According to r2SCAN+SOC, tetragonal CdAgCa2 in P4/mmm, No. 123 (remark: doubtful) has a mean Fermi speed of 5.603 10⁵ m/s.

According to r²SCAN, CuCd2AlS4 in I-4 (on the lattice of CuHg2AlS4) has a calculated band gap of 1.27 eV.

According to vdW-DF-cx, rhombohedral Bi2BaNa4 in R-3m, No. 166 has a compression modulus of 21 GPa.

At the TASK level, trigonal In3AlBa2O8 in P3, No. 143 shows an effective mass of electrons of 0.43 m_0.